{"compound": "InGa3TeSe3", "space_group": "P3m1", "system": "+1.5% biaxial strain in the (0001) plane", "method": "GW (G0W0@PBE)", "calculated band gap [eV]": 0.53}
{"compound": "SnReTe4", "space_group": "P-6m2", "system": "at 4 GPa", "method": "r2SCAN meta-GGA", "calculated band gap [eV]": 0.00}
{"compound": "NaLiVO2", "space_group": "Pm", "method": "rSCAN", "density of states within about 0.4 eV of the Fermi level [states/eV per atom]": 0.334, "largest spin moment on one atom [μB]": 1.969}
{"compound": "Li2VBiO6", "space_group": "R3", "method": "GW (G0W0@PBE)", "calculated smallest direct gap [eV]": 2.331}
{"compound": "ZrMoSi4", "space_group": "P2", "method": "r2SCAN meta-GGA", "volume [Å³/atom]": 14.8}
{"compound": "MgCdTe2", "space_group": "I-42d", "method": "DFT (PBEsol)", "density [g/cm³]": 4.822, "mean distance to the nearest neighbour [Å]": 2.792, "lattice constant a [Å]": 6.457, "lattice constant c [Å]": 12.95, "shortest distance from Cd to another atom [Å]": 2.811}
{"compound": "CdAl", "space_group": "R-3m", "system": "on the lattice of MgAl", "method": "DFT (PBE)", "mean distance to the nearest neighbour [Å]": 3.010, "mean distance from the Cd site to its 12 nearest neighbours [Å]": 3.020}
{"compound": "collapsed tetragonal LaFe2As2", "space_group": "I4/mmm", "expt.": "band gap 0 eV (ThCr2Si2 type, a metal, no gap)", "method": "LAK", "calculated band gap [eV]": 0.00}
{"compound": "Ga3AsP2O12", "space_group": "C2", "system": "-1.6% biaxial strain in the (001) plane", "method": "r2SCAN meta-GGA", "lattice constant a [Å]": 8.498, "lattice constant b [Å]": 4.815, "lattice constant c [Å]": 11.31, "density [g/cm³]": 3.863, "mean distance to the nearest neighbour [Å]": 1.624, "shortest distance from O to its first shell of neighbours [Å]": 1.528}
{"compound": "RbLaSn2O6", "space_group": "P4/mmm", "method": "DFT (PBEsol)", "lattice constant a [Å]": 4.070, "lattice constant c [Å]": 8.188, "density [g/cm³]": 6.830, "mean distance to the nearest neighbour [Å]": 2.194, "shortest distance from Rb to its first shell of neighbours [Å]": 2.878, "longest distance from Rb to its first shell of neighbours [Å]": 3.102}
{"compound": "trigonal selenium", "space_group": "P3_221", "system": "+1% biaxial strain in the (0001) plane", "expt.": "unstrained Se (hexagonal (gray, γ), P3121): a = 4.35, c = 4.96 Å (291 K); unstrained Se (hexagonal, P3121): density 4.8 g/cm³ (300 K)", "method": "r2SCAN+D3(BJ)", "lattice constant c [Å]": 5.000, "density [g/cm³]": 4.780, "mean distance to the nearest neighbour [Å]": 2.380, "shortest distance from Se to its first shell of neighbours [Å]": 2.380, "longest distance from Se to its first shell of neighbours [Å]": 2.380, "strain normal to the (0001) plane [%]": -0.424}
{"compound": "Ga4TeSeS2", "space_group": "P3m1", "method": "GW (G0W0@PBE)", "calculated smallest direct gap [eV]": 1.293}